First-principles data

* Ga substituting for Ge in plane 3 at the interface of amorphous Ti0.33(Si,Ge)0.67 on Si0.5Ge0.5 (site 4, with 1 Ti, 1 Ge and 3 Si neighbors, sample 4): HSE06 + SOC segregation energy from the bulk -0.78 eV, shift of the electron barrier 0.470 eV